First-principles data

Within rev-vdW-DF2, SiH2CH3/C6H6-covered tetragonal MoSi2(112) (Si-terminated, 1.8 C6H6/nm²) (1.65 nm² cell) is found to have a shortest bond from adsorbate Si to surface Si of 2.37 Å, a C-H bond length within the adsorbate of 1.10 Å, a C-Si bond length within the adsorbate of 1.89 Å and a longest Si-H bond length within the adsorbate of 1.51 Å.
SiHI2 on Si-terminated NiSi2(111) with a preadsorbed CH2CHCH2 density of 5.2 × 10¹⁴ cm⁻² (1.15 nm² cell) was studied in rev-vdW-DF2 (remark: the layer rearranges into a higher form than its reference, and a lower one may exist; the layer has a lower arrangement that the search missed; the search may have missed a lower arrangement of the layer), where its shortest bond from adsorbate Si to surface Si equals 2.41 Å, its I-Si bond length within the adsorbate equals 2.52 Å and its Si-H bond length within the adsorbate equals 1.49 Å.
Within rev-vdW-DF2, SiH2Cl adsorbed on Si-terminated C54-TiSi2(111) precovered with 3.9 (Cp) per nm² (1.82 nm² cell) (remark: the layer has a lower arrangement that the search missed) is found to have a shortest bond from adsorbate Si to surface Si of 2.28 Å, a shortest bond from adsorbate Si to surface Ti of 2.83 Å, a shortest bond from adsorbate H to surface Ti of 1.93 Å, a longest Si-H bond length within the adsorbate of 1.57 Å and a Si-Cl bond length within the adsorbate of 2.09 Å.
SiH3 adsorbed on Si-terminated CoSi2(111) precovered with 9.9 Cl per nm² (1.12 nm² cell) was studied in rev-vdW-DF2 (remark: the surface itself rearranges; the layer rearranges into a lower form than its reference; an adsorbed state may be short-lived; the layer has a lower arrangement that the search missed; may include a further rebuilding of the surface), where its shortest bond from adsorbate Si to surface Si equals 2.43 Å and its longest Si-H bond length within the adsorbate equals 1.49 Å.
adsorbed cyclo[C(CH3)(SiH)CHCHCHCH] on Si-terminated ZrSi2(021) (lattice setting c < a < b) was studied in rev-vdW-DF2, where its shortest bond from adsorbate Si to surface Si equals 2.42 Å, its shortest bond from adsorbate Si to surface Zr equals 2.78 Å, its shortest bond from adsorbate C to surface Si equals 1.97 Å, its longest C-C bond length within the adsorbate equals 1.57 Å, its C-Si bond length within the adsorbate equals 1.95 Å and its Si-H bond length within the adsorbate equals 1.50 Å.